When an O atom (bonded to 1 In and 2 Ga; 2.87 Å from the defect) at an O vacancy with one H 2.1 Å away (charge -1; as H on metal; the missing O was bonded to 2 Ga and 1 Zn; the metals nearest to the vacant site are Ga at 1.6 Å, Zn at 1.9 Å, Ga at 1.9 Å, Ga at 2.7 Å and Zn at 3.4 Å) in amorphous mixed oxide of indium, gallium and zinc in the atomic proportions 2:1:1 is calculated with HSE06 on r2SCAN geometries (remark: such values missed their lab check; a learned potential made the glass; it may ionize in a larger cell; metals trap two of the electrons, and in HSE06 such forms are almost never as stable as charge +1), the quadrupole coupling C_Q of ¹⁷O is 5.08 MHz. When an O atom (bonded to 3 Ga; 3.19 Å from the defect) at an O vacancy (charge +2; the missing O was bonded to 1 In and 2 Ga; nearest metals Ga at 2.1 Å, Ga at 2.4 Å, In at 2.5 Å, Ga at 3.6 Å and Ga at 3.6 Å) in a-In-Ga-O (cation ratio In:Ga = 1:5) is calculated with HSE06 on r2SCAN geometries (remark: such values missed their lab check; a learned potential made the glass; includes a lasting rearrangement of the glass; the sign means little, as η is near 1), the quadrupole coupling C_Q of ¹⁷O is 5.37 MHz. We ran LAK on r2SCAN geometries on an O atom (bonded to 2 In and 1 Ga at 1.90 to 2.20 Å) in amorphous In-Ga-Zn oxide (In:Ga:Zn = 3:2:1) (defect-free, quenched sample 7) (remark: such values missed their lab check; a learned potential made the glass; the sign means little, as η is near 1) and found that its quadrupole coupling C_Q of ¹⁷O is 4.78 MHz. We ran LAK on r2SCAN geometries on an O atom (bonded to 3 In and 1 Ga at 2.01 to 2.19 Å) in amorphous In-Ga-Zn oxide (In:Ga:Zn = 3:1:1) (defect-free, quenched sample 5) (remark: such values missed their lab check; a learned potential made the glass) and found that its quadrupole coupling C_Q of ¹⁷O is -1.05 MHz. We ran LAK on r2SCAN geometries on an O atom (bonded to 1 In and 2 Ga; 2.64 Å from the defect) at an O vacancy (charge 0; the missing O was bonded to 2 Ga and 1 Zn; nearest metals Ga at 0.9 Å, Ga at 2.0 Å, Zn at 2.2 Å, Zn at 2.9 Å and Ga at 3.2 Å) in amorphous mixed oxide of indium, gallium and zinc in the atomic proportions 2:3:1 (remark: such values missed their lab check; a learned potential made the glass; includes a lasting rearrangement of the glass) and found that its quadrupole coupling C_Q of ¹⁷O is -4.53 MHz. When an O atom (bonded to 4 In; 2.64 Å from the defect) at an O vacancy holding two H (charge 0; as two H on metals; the missing O was bonded to 4 In; nearest metals In at 2.1 Å, In at 2.2 Å, In at 2.3 Å, In at 2.4 Å and Ga at 3.2 Å) in amorphous In-Ga-Zn oxide (In:Ga:Zn = 4:1:1) is calculated with LAK on r2SCAN geometries (remark: such values missed their lab check; a learned potential made the glass), the quadrupole coupling C_Q of ¹⁷O is 2.28 MHz. When an O atom (bonded to 1 In and 3 Zn; 3.37 Å from the defect) at interstitial H (charge -1; as a hydroxyl; nearest metals Zn at 2.5 Å, Zn at 2.5 Å, Zn at 2.5 Å, Zn at 2.6 Å and Zn at 3.1 Å) in amorphous In-Zn oxide (In:Zn = 1:5) is calculated with r2SCAN (remark: such values missed their lab check; a learned potential made the glass; it may ionize in a larger cell; metals trap two of the electrons, and in HSE06 such forms are almost never as stable as charge +1), the quadrupole coupling C_Q of ¹⁷O is -2.66 MHz and the field-gradient asymmetry η is 0.35. We ran r2SCAN on an O atom (bonded to 4 In; 2.76 Å from the defect) at an O vacancy with one H 2.7 Å away (charge -1; as H on metal; the missing O was bonded to 3 In and 1 Zn; the metals nearest to the vacant site are In at 1.5 Å, In at 2.1 Å, Zn at 2.2 Å, In at 2.4 Å and In at 3.7 Å) in a-In-Zn-O (cation ratio In:Zn = 2:1) (remark: such values missed their lab check; a learned potential made the glass; it may ionize in a larger cell; metals trap two of the electrons, and in HSE06 such forms are almost never as stable as charge +1) and found that its quadrupole coupling C_Q of ¹⁷O is 1.93 MHz and its field-gradient asymmetry η is 0.76. When an O atom (bonded to 2 Ga and 1 Zn; 3.52 Å from the defect) at an O vacancy (charge 0; the missing O was bonded to 2 Ga and 2 Zn; nearest metals Zn at 1.5 Å, Ga at 1.5 Å, Zn at 2.3 Å, Ga at 2.3 Å and Ga at 3.5 Å) in amorphous mixed oxide of indium, gallium and zinc in the atomic proportions 1:3:2 is calculated with HSE06 on r2SCAN geometries (remark: such values missed their lab check; a learned potential made the glass), the quadrupole coupling C_Q of ¹⁷O is 4.56 MHz. We ran HSE06 on r2SCAN geometries on an O atom (neighbours Ga at 1.81 Å (which has 4 O), Ga at 1.83 Å (4 O), In at 2.26 Å (3 O); 2.77 Å from the defect) at an O vacancy with one H 2.5 Å away (charge -1; as H on metal; the missing O was bonded to 4 In; the metals nearest to the vacant site are In at 1.9 Å, In at 2.0 Å, In at 2.5 Å, In at 2.7 Å and Ga at 3.6 Å) in low-density amorphous structure of InGaZnO4 at 5.53 grams per cubic centimetre (remark: such values missed their lab check; a learned potential made the glass; metals trap two of the electrons, and in HSE06 such forms are almost never as stable as charge +1; includes a lasting rearrangement of the glass) and found that its quadrupole coupling C_Q of ¹⁷O is 5.93 MHz and its field-gradient asymmetry η is 0.42. We ran HSE06 on r2SCAN geometries on an O atom (bonded to 2 In and 1 Zn; 3.79 Å from the defect) at interstitial H (charge +1; as a hydroxyl; nearest metals Ga at 2.5 Å, In at 2.6 Å, In at 2.6 Å, In at 2.9 Å and In at 3.1 Å) in amorphous mixed oxide of indium, gallium and zinc in the atomic proportions 5:1:3 (remark: such values missed their lab check; a learned potential made the glass) and found that its quadrupole coupling C_Q of ¹⁷O is 3.75 MHz. When an O atom (bonded to 2 In and 1 Zn; 2.95 Å from the defect) at an O vacancy holding two H (charge +2; as one H on metal and a hydroxyl; the missing O was bonded to 2 In, 1 Ga and 1 Zn; nearest metals Zn at 2.0 Å, In at 2.2 Å, In at 2.3 Å, Ga at 2.5 Å and In at 3.4 Å) in amorphous mixed oxide of indium, gallium and zinc in the atomic proportions 1:2:1 is calculated with LAK on r2SCAN geometries (remark: such values missed their lab check; a learned potential made the glass), the quadrupole coupling C_Q of ¹⁷O is 4.35 MHz. We ran r2SCAN on an O atom (bonded to 1 Ga and 2 Zn; 3.87 Å from the defect) at an O vacancy holding two H (charge +2; as one H on metal and a hydroxyl; the missing O was bonded to 2 Ga and 1 Zn; nearest metals Ga at 1.8 Å, Zn at 2.2 Å, Ga at 2.9 Å, Zn at 3.1 Å and Ga at 3.2 Å) in a-Ga-Zn-O (cation ratio Ga:Zn = 1:1) (remark: such values missed their lab check; a learned potential made the glass) and found that its quadrupole coupling C_Q of ¹⁷O is 3.75 MHz and its field-gradient asymmetry η is 0.26. We ran LAK on r2SCAN geometries on an O atom (bonded to 3 In and 1 Ga; 3.44 Å from the defect) at interstitial H (charge -1; as a hydroxyl; nearest metals In at 2.6 Å, In at 2.6 Å, In at 2.8 Å, In at 2.9 Å and In at 3.3 Å) in a-In-Ga-O (cation ratio In:Ga = 2:1) (remark: such values missed their lab check; a learned potential made the glass; metals trap two of the electrons, and in HSE06 such forms are almost never as stable as charge +1) and found that its quadrupole coupling C_Q of ¹⁷O is 2.73 MHz. When an O atom (bonded to 3 Ga; 1.98 Å from the defect) at interstitial H (charge -1; as a hydroxyl; nearest metals Zn at 2.3 Å, Ga at 2.4 Å, Zn at 2.9 Å, Ga at 2.9 Å and Ga at 3.1 Å) in a-Ga-Zn-O (cation ratio Ga:Zn = 2:1) is calculated with HSE06 on r2SCAN geometries (remark: such values missed their lab check; a learned potential made the glass; metals trap two of the electrons; includes a lasting rearrangement of the glass), the quadrupole coupling C_Q of ¹⁷O is 4.66 MHz. We ran LAK on r2SCAN geometries on an O atom (bonded to 1 In and 2 Ga; 2.75 Å from the defect) at interstitial H (charge -1; as a hydroxyl; nearest metals Ga at 2.5 Å, Ga at 2.6 Å, In at 2.9 Å, In at 3.1 Å and Ga at 3.3 Å) in a-In-Ga-O (cation ratio In:Ga = 1:2) (remark: such values missed their lab check; a learned potential made the glass; it may ionize in a larger cell; metals trap two of the electrons, and in HSE06 such forms are almost never as stable as charge +1) and found that its quadrupole coupling C_Q of ¹⁷O is 5.25 MHz.